Computed values

Compound  Symmetry  Case  Functional  Remark  Substitution energy [eV]
CoGaSn  F-43m  Si substituting for Ga, 1 in 8  PET-OMat-S (machine-learned potential)  -  -0.02
Ga7N2P3As2  P1  S substituting for N (site 2 of 2), 1 in 4  r²SCAN  doubtful  -0.65
PbSe2  I4/mcm, no. 140  S_{Se}, 1 in 16  r²SCAN  -  0.04
ordered CaGa0.5Al0.5  Cmcm, no. 63  In_{Ga}, 1 in 8  BEEF-vdW  doubtful: it includes the strain energy of another functional's geometry  0.31
In5GaP3As3  Pm, no. 6  Al_{In} (site 2 of 5), 1 in 10  SevenNet-l3i5 (machine-learned potential)  -  -0.72
In3Ga5TeSe7  P3m1, no. 156  Al_{Ga} (site 3 of 5), 1 in 15  SevenNet-0+D3(BJ) (machine-learned potential)  -  -0.21
RbZn4P3  R-3m, no. 166  S_{P} (4-fold site), 1 in 12  MS-PBEl  doubtful: it includes the strain energy of another functional's geometry  -0.60
TiW6  R-3m, no. 166  Sc_{Ti}, 1 in 4  SevenNet-0 (machine-learned potential)  -  0.93
SrAg2Al5  Immm, no. 71  Cd_{Ag}, 1 in 8  BEEF-vdW  doubtful: it includes the strain energy of another functional's geometry  0.61
La2Pd4Al3Si  P-4m2, no. 115  Pt_{Pd} (site 2 of 3), 1 in 16  PET-OMat-S (machine-learned potential)  -  -0.55
Pt2In3  P-3m1  Sn substituting for In (11-fold site), 1 in 18  GGA-PBEsol  -  0.19
Ba3Sn2O7  I4/mmm  Fe substituting for Sn, 1 in 4  HSE  doubtful: it includes the strain energy of another functional's geometry  1.84